Calculated properties

When Sr4Ta2O9 (P6_3/m, No. 176) is calculated with r2SCAN, the mean net atomic charge of Sr from Bader analysis is 1.63 e, the mean net atomic charge of Ta from Bader analysis is 2.91 e and the mean net atomic charge of O from Bader analysis is -1.37 e. We ran r2SCAN on Y2NiAu3Ga4 (P-4m2) and found that its mean net atomic charge of Y from Bader analysis is 1.81 e, its mean net atomic charge of Ni from Bader analysis is -0.39 e, its mean net atomic charge of Au from Bader analysis is -1.38 e and its mean net atomic charge of Ga from Bader analysis is 0.23 e. When Tl2CdSnTe4 (I-42m) is calculated with r2SCAN+rVV10, the mean net atomic charge of Tl from Bader analysis is 0.49 e, the mean net atomic charge of Cd from Bader analysis is 0.59 e, the mean net atomic charge of Sn from Bader analysis is 0.79 e and the mean net atomic charge of Te from Bader analysis is -0.59 e. When Ba2AuGe3 (P-6m2, No. 187) is calculated with r2SCAN, the mean net atomic charge of Ba from Bader analysis is 1.28 e, the mean net atomic charge of Au from Bader analysis is -0.95 e and the mean net atomic charge of Ge from Bader analysis is -0.54 e. We ran r2SCAN+rVV10 on Zn3InSb3 (R-3, No. 148) and found that its mean net atomic charge of Zn from Bader analysis is 0.28 e, its mean net atomic charge of In from Bader analysis is 0.58 e and its mean net atomic charge of Sb from Bader analysis is -0.48 e. When Mn2Rh3Sn (Cmmm, No. 65) is calculated with r2SCAN, the mean net atomic charge of Mn from Bader analysis is 0.84 e, the mean net atomic charge of Rh from Bader analysis is -0.80 e and the mean net atomic charge of Sn from Bader analysis is 0.71 e. When Ba4AgSe3 (Pmmm) is calculated with r2SCAN+rVV10, the mean net atomic charge of Ag from Bader analysis is -1.09 e, the mean net atomic charge of Ba from Bader analysis is 1.37 e and the mean net atomic charge of Se from Bader analysis is -1.46 e. When BaLa5In4 (P4/mmm, No. 123) is calculated with r2SCAN, the mean net atomic charge of Ba from Bader analysis is 0.48 e, the mean net atomic charge of La from Bader analysis is 0.93 e and the mean net atomic charge of In from Bader analysis is -1.28 e. When Y2SbO2 (I4/mmm) is calculated with r2SCAN, the mean net atomic charge of Y from Bader analysis is 2.10 e, the mean net atomic charge of Sb from Bader analysis is -1.33 e and the mean net atomic charge of O from Bader analysis is -1.43 e. When Ba3PbUS6 (R-3c, No. 167) is calculated with r2SCAN+rVV10, the mean net atomic charge of Ba from Bader analysis is 1.50 e, the mean net atomic charge of Pb from Bader analysis is 1.03 e, the mean net atomic charge of U from Bader analysis is 2.06 e and the mean net atomic charge of S from Bader analysis is -1.26 e. When TlNF (P21/c) is calculated with r2SCAN+rVV10, the mean net atomic charge of Tl from Bader analysis is 0.81 e, the mean net atomic charge of N from Bader analysis is -0.02 e and the mean net atomic charge of F from Bader analysis is -0.80 e. We ran r2SCAN+rVV10 on CsGdSe2 (R-3m, No. 166) and found that its mean net atomic charge of Cs from Bader analysis is 0.77 e, its mean net atomic charge of Gd from Bader analysis is 1.88 e and its mean net atomic charge of Se from Bader analysis is -1.32 e. We ran r2SCAN on Sr3AlSi3 (C2/m, No. 12) and found that its mean net atomic charge of Sr from Bader analysis is 1.30 e, its mean net atomic charge of Al from Bader analysis is 1.27 e and its mean net atomic charge of Si from Bader analysis is -1.72 e. We ran r2SCAN+U on Tl2InPuBr6 (P2_1/c, No. 14) and found that its mean net atomic charge of Tl from Bader analysis is 0.72 e, its mean net atomic charge of In from Bader analysis is 0.76 e, its mean net atomic charge of Pu from Bader analysis is 1.94 e and its mean net atomic charge of Br from Bader analysis is -0.69 e. We ran r2SCAN on AcTc2O8I (P-3m1, No. 164) and found that its mean net atomic charge of Ac from Bader analysis is 2.40 e, its mean net atomic charge of Tc from Bader analysis is 2.64 e, its mean net atomic charge of O from Bader analysis is -0.88 e and its mean net atomic charge of I from Bader analysis is -0.62 e. We ran r2SCAN+rVV10 on C20H32O2Si4 (P-1, No. 2) and found that its mean net atomic charge of H from Bader analysis is 0.03 e, its mean net atomic charge of Si from Bader analysis is 3.05 e, its mean net atomic charge of C from Bader analysis is -0.48 e and its mean net atomic charge of O from Bader analysis is -1.70 e. We ran r2SCAN+rVV10 on Y8P3Te4Se (R-3m, No. 166) and found that its mean net atomic charge of Y from Bader analysis is 1.72 e, its mean net atomic charge of P from Bader analysis is -2.15 e, its mean net atomic charge of Te from Bader analysis is -1.43 e and its mean net atomic charge of Se from Bader analysis is -1.63 e. We ran r2SCAN+rVV10 on C6H4Cl2MnN2 (P2_1/c, No. 14) and found that its mean net atomic charge of Mn from Bader analysis is 1.44 e, its mean net atomic charge of C from Bader analysis is 0.36 e, its mean net atomic charge of N from Bader analysis is -1.30 e, its mean net atomic charge of H from Bader analysis is 0.13 e and its mean net atomic charge of Cl from Bader analysis is -0.74 e. When Y3ScZn2 (P4/mmm, No. 123) is calculated with r2SCAN, the mean net atomic charge of Y from Bader analysis is 1.17 e and the mean net atomic charge of Zn from Bader analysis is -1.59 e. When Rb4CaBr6 (R-3c) is calculated with r2SCAN+rVV10, the mean net atomic charge of Rb from Bader analysis is 0.85 e, the mean net atomic charge of Ca from Bader analysis is 1.55 e and the mean net atomic charge of Br from Bader analysis is -0.82 e. When Y2Ni2Se (R-3m, No. 166) is calculated with r2SCAN, the mean net atomic charge of Y from Bader analysis is 1.75 e, the mean net atomic charge of Ni from Bader analysis is -1.01 e and the mean net atomic charge of Se from Bader analysis is -1.49 e. When RbZn4SbO7 (P6_3mc, No. 186) is calculated with r2SCAN, the mean net atomic charge of Rb from Bader analysis is 0.85 e, the mean net atomic charge of Zn from Bader analysis is 1.30 e, the mean net atomic charge of Sb from Bader analysis is 3.05 e and the mean net atomic charge of O from Bader analysis is -1.30 e. We ran r2SCAN on La2RhPt3Ge4 (P-4m2) and found that its mean net atomic charge of La from Bader analysis is 1.64 e, its mean net atomic charge of Rh from Bader analysis is -0.55 e, its mean net atomic charge of Pt from Bader analysis is -1.20 e and its mean net atomic charge of Ge from Bader analysis is 0.22 e. We ran r2SCAN on Eu2RuH6 (Fm-3m) and found that its mean net atomic charge of Eu from Bader analysis is 1.46 e, its mean net atomic charge of Ru from Bader analysis is 0.05 e and its mean net atomic charge of H from Bader analysis is -0.49 e.